Computed values

YMgAg intermetallic (P6̄2m, no. 189), (112̄1) surface plane | RPBE | Ead of H using RPBE -0.777 eV | E_ads of CO (RPBE) -1.47 eV | RPBE ΔΔE_ads (H − CO) 0.69 eV
manganese nitride Mn₃N (P6₃22, no. 182), (112̄1) surface plane | RPBE | Ead of H using RPBE -0.63 eV
LaCoB (P4/nmm), (001) surface | RPBE | Ead of H using RPBE -0.59 eV
Er5Pd2Te (I4/mcm), (001) surface | RPBE | Ead of H using RPBE -0.62 eV
Ru₄Rh₅ intermetallic (I4/mmm, no. 139), (301) surface plane | RPBE | Ead of H using RPBE -0.437 eV
NdNi₃Ga₂ intermetallic (P6̄2m, no. 189), (101̄0) surface plane | RPBE | Ead of H using RPBE -0.22 eV
Mg₆AgGa₃ intermetallic (P2₁/m, no. 11), (010) surface plane | RPBE | Ead of H using RPBE -0.13 eV
palladium telluride Pd₃Te₈ (R3̄, no. 148), (101̄0) surface plane | RPBE | Ead of H using RPBE 0.28 eV | E_ads of OOH (RPBE) 4.332 eV | RPBE ΔΔE_ads (H − OOH) -4.05 eV
MoB-type WB(112) surface | RPBE | Ead of H using RPBE -0.08 eV
Sm3InC (Pm-3m), (100) surface | RPBE | Ead of H using RPBE -0.78 eV | Ead of N using RPBE -1.95 eV | hydrogen adsorption energy minus nitrogen adsorption energy calculated with the RPBE functional 1.172 eV
GdNi₂Hg intermetallic (Pmma, no. 51), (001) surface plane | RPBE | Ead of H using RPBE -0.09 eV | Ead of O using RPBE -1.35 eV | hydrogen adsorption energy minus oxygen adsorption energy calculated with the RPBE functional 1.26 eV
Er₃As₂Te(101̄2) surface (P3̄m1, no. 164) | RPBE | Ead of H using RPBE 0.16 eV | E_ads of OH (RPBE) -1.45 eV | RPBE ΔΔE_ads (H − OH) 1.62 eV
gadolinium cobalt boride GdCo₃B₂ (P6/mmm, no. 191), (112̄0) surface plane, slab: large | RPBE | Ead of H using RPBE -1.093 eV
Fe₄Pd₅ intermetallic (I4/mmm, no. 139), (301) surface plane | RPBE | Ead of H using RPBE -0.36 eV | Ead of S using RPBE -1.64 eV | hydrogen adsorption energy minus sulfur adsorption energy calculated with the RPBE functional 1.28 eV
Ta3NbSe2 (P4mm), (001) surface | RPBE | Ead of H using RPBE 0.41 eV
niobium carbide Nb₁₀C₇ (C2/m, no. 12), (101̄) surface plane, slab: large | RPBE | Ead of H using RPBE -0.821 eV
Hf3SiN (Cmcm), (130) surface | RPBE | Ead of H using RPBE -1.238 eV
lead yttrium oxide PbYO (P4/nmm, no. 129), (001) surface plane | RPBE | Ead of H using RPBE -0.64 eV
lithium manganese nitride Li₂Mn₄N₃ (P2₁/c, no. 14), (100) surface plane | RPBE | Ead of H using RPBE -0.01 eV | E_ads of OH (RPBE) -0.62 eV | RPBE ΔΔE_ads (H − OH) 0.61 eV
BaIr intermetallic (R3̄m, no. 166), (0001) surface plane, slab: large | RPBE | Ead of H using RPBE -0.34 eV | E_ads of CO (RPBE) -0.43 eV | RPBE ΔΔE_ads (H − CO) 0.09 eV
Y4ZrN5 (I4/m), (001) surface | RPBE | Ead of H using RPBE 0.11 eV
Hf2Mn (Fd-3m), (311) surface | RPBE | Ead of H using RPBE -1.05 eV | Ead of N using RPBE -3.32 eV | hydrogen adsorption energy minus nitrogen adsorption energy calculated with the RPBE functional 2.27 eV
lanthanum palladium arsenide LaPd₄As₂ (P4₂/mnm, no. 136) | RPBE | Ead of H using RPBE -0.22 eV
FeIr8 (I4/mmm), (301) surface | RPBE | Ead of H using RPBE -0.41 eV | Ead of O using RPBE 0.57 eV | hydrogen adsorption energy minus oxygen adsorption energy calculated with the RPBE functional -0.98 eV
TiW₃ intermetallic (Immm, no. 71), (001) surface plane, slab: large | RPBE | Ead of H using RPBE -0.95 eV | Ead of S using RPBE -3.08 eV | hydrogen adsorption energy minus sulfur adsorption energy calculated with the RPBE functional 2.13 eV
titanium silicide Ti₃Si₂ (P4/mbm, no. 127), (211) surface plane | RPBE | Ead of H using RPBE -1.113 eV
titanium platinum silicide TiPtSi (Pnma, no. 62), (210) surface plane, slab: large | RPBE | Ead of H using RPBE -0.35 eV | Ead of N using RPBE -1.41 eV | hydrogen adsorption energy minus nitrogen adsorption energy calculated with the RPBE functional 1.062 eV
Ta3In (Pm-3n) | RPBE | Ead of H using RPBE -0.88 eV | E_ads of OH (RPBE) -1.67 eV | RPBE ΔΔE_ads (H − OH) 0.79 eV
praseodymium cobalt iodide Pr₂Co₂I (P6₃/mmc, no. 194), (0001) surface plane | RPBE | Ead of H using RPBE -0.44 eV | Ead of S using RPBE -2.072 eV | hydrogen adsorption energy minus sulfur adsorption energy calculated with the RPBE functional 1.64 eV
tantalum niobium carbide Ta₄Nb₂C₅ (C2/m, no. 12), (101̄) surface plane | RPBE | Ead of H using RPBE -0.29 eV
GaSn₂Bi intermetallic (I4̄2d, no. 122), (001) surface plane | RPBE (remark: relaxed again to a volume 10% larger than its try's) | Ead of H using RPBE 0.22 eV | E_ads of OH (RPBE) 0.07 eV | RPBE ΔΔE_ads (H − OH) 0.15 eV
Zn3TeS2 (Cc), (010) surface | RPBE | Ead of H using RPBE 1.63 eV